Q: What does DFT (r2SCAN) give for the (0001) face of ZnCuS2 (P3m1, trigonal)?
A: The γ_surf is 0.43 J/m^2.

Task: estimate the r2SCAN+rVV10 result for the (310) face of Sc3BTe (Pm-3m, cubic).
Answer: γ_surf 1.29 J/m^2

Task: estimate the DFT (r2SCAN) result for the (0001) face of SnGa5Ni4 (P3m1, trigonal) (without spin polarization).
Answer: γ_surf 1.08 J/m^2

Task: estimate the r2SCAN+rVV10 result for the (102) face of chalcopyrite CuBS2.
Answer: γ_surf 0.67 J/m^2